crystal; symmetry; case; method; remark; result
HfZrAg2; P4mm; (110) surface, 4.8 Å film; r2SCAN meta-GGA; -; density of states within about 0.2 eV of the Fermi level 1.098 states/eV per atom
AlCu₄GaScTi; P4/mmm; Pb_Al, 1 in 4; r2SCAN+SOC; doubtful: it includes the strain energy of another functional's geometry; substitution energy 1.9 eV
Au₄PdSc; -; thin (010)-oriented layer, about 9 Å thick (on the ordered crystal's own axes), with Ag for the outermost Au; rev-vdW-DF2; -; work function 4.6 eV
InMg₉Sn₂; P4/mmm; Tl_In, 1 in 4; r2SCAN meta-GGA; -; substitution energy 0.2 eV
AgBa₂NRh; P4/mmm; -; r2SCAN meta-GGA; -; "lattice constant a 5.773 Å; lattice constant c 3.799 Å"
As₂Mn₂S₃Se₅; P1; -; MACE-MPA-0 (machine-learned potential); doubtful: it includes the strain energy of another functional's geometry; formation energy -0.3 eV/atom
ordered AlSb₀.₇₅P₀.₂₅; P4̄3m; Si_Sb, 16.7% Si; r2SCAN+D3(BJ); -; "calculated widest gap near the Fermi level 0.938 eV; calculated gap between filled and empty levels 0.000 eV"
Ga₅Ni; I4/mcm; Mn_Ni, 1 in 4; r2SCAN+rVV10; doubtful; density of states within about 0.4 eV of the Fermi level 0.365 states/eV per atom
BiMg₈; I4/mmm; neutral V_Mg (next to 2 Bi and 10 Mg), 72-atom cell, Mg-rich; SCAN; doubtful: it includes the strain energy of another functional's geometry; formation energy 0.7 eV
CaMg5P4; P-3m1; (11-20) surface, 6.3 Å film; GGA-PBEsol; -; electron affinity 3.7 eV
GeSnO4; P21/c; -; r2SCAN+D3(BJ); -; calculated band gap 1.8 eV
Ba₂Cu₂S₅Th; C2/m; (010)-oriented surface, 4.1 Å film; GGA-PBEsol; -; ionization energy 4.1 eV
CoTeY₃; P2₁/m; -; vdW-DF-cx; -; density of states within about 0.2 eV of the Fermi level 0.791 states/eV per atom
Cu₂PdPt; Fm3̄m; -; GGA-PBEsol; -; "elastic constant C44 110.1 GPa; Poisson's ratio (Hill average) 0.401"
indium(II) telluride (InTe); I4/mcm; Gd_In (4-fold site), 1 in 16; HSE06 hybrid DFT; doubtful; "net spin moment of the cell 7.236 μB; largest spin moment on one atom 7.099 μB"
BNi₃Zn₂; C2/m; Ga_B, 1 in 6; GGA-PBEsol; -; density of states within about 0.4 eV of the Fermi level 0.417 states/eV per atom
AlC₂Zr₅; P6̄m2; Pb_Al, 1 in 4; r2SCAN meta-GGA; -; density of states within about 0.4 eV of the Fermi level 0.477 states/eV per atom
ordered WSe₀.₅Te₁.₅; P3̄m1; As_Se, 1 in 8; r2SCAN meta-GGA; doubtful: it includes the strain energy of another functional's geometry; substitution energy 1.4 eV
Cs₂H₆MnNa; P3̄m1; -; GGA-PBEsol; -; bulk modulus 12 GPa
Br₆CsMnY; P312; (112̄0)-oriented surface, 3.5 Å film; r2SCAN meta-GGA; -; ionization energy 6.0 eV
MgHgZn2Te4; P3m1; (11-20) surface, 4.4 Å film; HSE06 hybrid DFT; -; electron affinity 3.0 eV
Hf₂N₄TiZr; P3m1; (112̄0)-oriented surface, 7.7 Å film; HSE06 hybrid DFT; -; work function 3.9 eV
2H-copper aluminum dioxide; -; Ru_Al, 5.56% Ru; PBEsol+DMFT; -; "largest lasting moment of a d shell in the paramagnet 0.911 μB; largest instantaneous moment of a d shell 1.342 μB"
AlC₃Y₃; Pmma; Cd_Al, 1 in 4; HSE06 hybrid DFT; -; substitution energy 0.7 eV